DFT results

Compound; Symmetry; System; Method; Remark; Highest zone-center phonon frequency [cm⁻¹]
ordered In0.5Ga0.5Se0.5Te0.5; R3m; +1.2% (0001) biaxial strain; PBE+D3(BJ); without LO-TO splitting; 246
ordered W0.5Mo0.5S2; P-6m2; +1.5% (0001) biaxial strain; PBE+D3(BJ); without LO-TO splitting; 460
Ag1 Cl2 Cu1; P3m1; -; RPBE; without LO-TO splitting; 208
Mg3 S2 Te1; P3m1; -; SevenNet-0 (machine-learned potential); without LO-TO splitting; 346
TaNbRu2; P4/mmm; -; PBE; without LO-TO splitting; 199
As1 Cl1 Ta1; -; nanosheet, uniaxial strain of +1.6% parallel to the shortest primitive vector; PBEsol; "doubtful: the cells may differ in a second way, such as a distortion that only some of them made, so their differences needn't come from the stated change; without LO-TO splitting"; 314
ordered Sc0.5Al0.5BN2; Pm; -; PET-OMat-S (machine-learned potential); without LO-TO splitting; 1180
VMo7N8; P3m1; -; SevenNet-0 (machine-learned potential); without LO-TO splitting; 654